First-principles data

Formula, System, Theory, Remark, Result
gaseous WS, name: tungsten monosulfide, PBE0-D3(BJ)//ωB97X-D3(BJ), "not checked against measurements; includes a large, rough spin-orbit shift; a ground state's spin is unsure", vertical ionization energy 7.30 eV; adiabatic ionization energy 7.30 eV
gaseous ReO3Cl, name: chlorotrioxorhenium, PBE0-D3(BJ)//ωB97X-D3(BJ), not checked against measurements, vertical ionization energy 12.12 eV; adiabatic ionization energy 11.83 eV; vertical electron affinity 1.53 eV; adiabatic electron affinity 1.92 eV; anion vertical detachment energy 2.61 eV
gaseous WOF2, name: difluorooxotungsten, CCSD(T)//ωB97X-D3(BJ), not checked against measurements, vertical ionization energy 9.35 eV; adiabatic ionization energy 9.27 eV; vertical electron affinity 1.18 eV; adiabatic electron affinity 1.52 eV; anion vertical detachment energy 1.92 eV
gaseous SiMe3Br, name: bromotrimethylsilane, PBE0-D3(BJ)//ωB97X-D3(BJ), not checked against measurements, vertical ionization energy 9.81 eV; adiabatic ionization energy 9.52 eV
gaseous InH(OEt), name: ethoxohydridoindium, r2SCAN-D4//ωB97X-D3(BJ), not checked against measurements, vertical ionization energy 7.78 eV; adiabatic ionization energy 6.86 eV; vertical electron affinity 1.23 eV; adiabatic electron affinity 1.76 eV; anion vertical detachment energy 2.07 eV
gaseous TeCl(NH2), name: amidochlorotellurium, B2GP-PLYP-D3(BJ)//ωB97X-D3(BJ), not checked against measurements, vertical ionization energy 8.54 eV; adiabatic ionization energy 8.31 eV; vertical electron affinity 0.09 eV; adiabatic electron affinity 1.50 eV; anion vertical detachment energy 3.00 eV
gaseous AsH2(OSiMe3), name: (trimethylsiloxy)arsine, r2SCAN-D4//ωB97X-D3(BJ), not checked against measurements, vertical ionization energy 9.21 eV; adiabatic ionization energy 8.61 eV; adiabatic electron affinity 0.20 eV; anion vertical detachment energy 1.95 eV
gaseous Ru(CO)2(NH3), name: amminedicarbonylruthenium, r2SCAN-D4//ωB97X-D3(BJ), not checked against measurements, vertical ionization energy 6.78 eV; adiabatic ionization energy 6.73 eV; vertical electron affinity 0.62 eV; adiabatic electron affinity 0.79 eV; anion vertical detachment energy 0.86 eV
gaseous NEtMe2, name: ethyldimethylamine, ωB97M-V//ωB97X-D3(BJ), -, vertical ionization energy 8.35 eV; adiabatic ionization energy 7.60 eV
gaseous ZrF4(NHMe2), name: (dimethylamine)tetrafluorozirconium, r2SCAN-D4//ωB97X-D3(BJ), not checked against measurements, vertical ionization energy 10.65 eV; adiabatic ionization energy (the cation is in loosely held pieces) 8.63 eV
gaseous Ru(CO), name: carbonylruthenium, B2GP-PLYP-D3(BJ)//ωB97X-D3(BJ), not checked against measurements, vertical ionization energy 7.85 eV; adiabatic ionization energy 7.68 eV; vertical electron affinity 0.96 eV
gaseous Mo(tBu)F5, name: (tert-butyl)pentafluoromolybdenum, PBE0-D3(BJ)//ωB97X-D3(BJ), not checked against measurements, vertical ionization energy 10.10 eV; adiabatic ionization energy (the cation is in loosely held pieces) 7.26 eV; vertical electron affinity 2.78 eV; adiabatic electron affinity 3.31 eV; anion vertical detachment energy 3.75 eV
gaseous MgF(NH2), name: amidofluoromagnesium, CCSD(T)//ωB97X-D3(BJ), not checked against measurements, vertical ionization energy 9.28 eV; adiabatic ionization energy 8.99 eV; vertical electron affinity 0.12 eV; adiabatic electron affinity 0.43 eV; anion vertical detachment energy 1.02 eV
gaseous InH2F, name: fluorodihydridoindium, r2SCAN-D4//ωB97X-D3(BJ), not checked against measurements, vertical ionization energy 10.93 eV; adiabatic ionization energy (the cation is rearranged) 8.19 eV; vertical electron affinity 0.44 eV; adiabatic electron affinity 0.97 eV; anion vertical detachment energy 1.81 eV
gaseous As(OH), name: hydroxoarsenic, B2GP-PLYP-D3(BJ)//ωB97X-D3(BJ), not checked against measurements, vertical ionization energy 8.50 eV; adiabatic ionization energy 8.36 eV; vertical electron affinity 0.60 eV; adiabatic electron affinity 0.73 eV; anion vertical detachment energy 0.80 eV
gaseous ReCl3, name: rhenium trichloride, PBE0-D3(BJ)//ωB97X-D3(BJ), not checked against measurements, vertical ionization energy 8.85 eV; adiabatic ionization energy 8.19 eV; vertical electron affinity 2.35 eV